Calculated properties

With hybrid DFT (HSE06), we obtain for a CH3O3PSn(010) slab (space group P21/c) (terminated by H over H and C, from the bulk band edges) a VBM depth below vacuum of 6.23 eV. Calculations on a ZnGeAsP(011) slab (space group I212121) (terminated by a half layer of As over Zn, from the bulk band edges) with DFT (r2SCAN) yield a VBM depth below vacuum of 4.71 eV. With hybrid DFT (HSE06), we obtain for a SrBi2O6(0001) slab (space group P-31m) (terminated by a half layer of Sr over 3 O, from the bulk band edges) a VBM depth below vacuum of 6.58 eV. With r2SCAN+rVV10, we obtain for the (100) surface of Ba5Sb4 (space group Cmce) (ending in Sb over 2 Ba, from the bulk band edges) a VBM depth below vacuum of 4.31 eV. With r2SCAN+rVV10, we obtain for a CsBrF(001) slab (space group I4/mmm) (terminated by F over Cs, from the bulk band edges) a VBM depth below vacuum of 5.44 eV. With hybrid DFT (HSE06), we obtain for the (0001) surface of KNbS2 (space group P63/mmc) (ending in half a plane of K over S, from the bulk band edges) a VBM depth below vacuum of 1.93 eV. Calculations on a MgNi4O8(01-12) slab (space group R-3m) (terminated by 2 O over MgNi2, from the bulk band edges) with r2SCAN+U yield a VBM depth below vacuum of 7.34 eV. With DFT (r2SCAN), we obtain for a BaGa(BO3)F2(10-10) slab (space group P63/m) (terminated by a half layer of Ba over O, from the bulk band edges) a VBM depth below vacuum of 6.43 eV. Calculations on an Al2SiTe(110) slab (space group I-42d) (terminated by Al over SiTe, from the bulk band edges) with r2SCAN+rVV10 yield a VBM depth below vacuum of 5.15 eV. With hybrid DFT (HSE06), we obtain for a Ba7Zr(BO3)6(10-11) slab (space group R-3) (terminated by BO over O, from the bulk band edges) a VBM depth below vacuum of 6.68 eV. With hybrid DFT (HSE06), we obtain for a TeO3(001) slab (space group C2/m) (terminated by 3 O over 2 Te, from the bulk band edges) a VBM depth below vacuum of 10.36 eV. Calculations on a Ba6Y2W3O18(10-14) slab (space group R-3m) (terminated by Ba over O, from the bulk band edges) with hybrid DFT (HSE06) yield a VBM depth below vacuum of 5.39 eV. With hybrid DFT (HSE06), we obtain for the (110) surface of BiInO4 (space group P2/c) (ending in 2 O over BiIn, from the bulk band edges) a VBM depth below vacuum of 8.46 eV. With DFT (r2SCAN), we obtain for a La3FeGaS7(10-10) slab (space group P63) (terminated by a half layer of Fe over 2 S, from the bulk band edges) a VBM depth below vacuum of 4.70 eV. With r2SCAN+rVV10, we obtain for a SrS3(011) slab (space group Aea2) (terminated by S over 2 S, from the bulk band edges) a VBM depth below vacuum of 4.64 eV. With hybrid DFT (HSE06), we obtain for an ordered ZnSiAs0.5P1.5(100) slab (space group C2) (terminated by a half layer of AsP over ZnSi, from the bulk band edges) a VBM depth below vacuum of 6.00 eV.